formula  space group  case  method  electronic density of states near the Fermi level (within about 0.4 eV) [states/eV per atom]
Ni15AgB8 (nickel silver boride)  Imm2, orthorhombic  -  GGA-PBEsol  0.613
intermetallic Mo5RuAl2  P-4m2, tetragonal  Zn substituting for Al, 1 of 8 replaced  GGA-PBEsol  0.558
intermetallic Sc4AuZn3  P4/mmm, tetragonal  Li substituting for Zn (site 3 of 3), 1 of 12 replaced  r²SCAN+SOC  0.671
Pd12In3Sn  P4/mmm  Cd substituting for In (site 1 of 2), 1 in 6  N12  0.741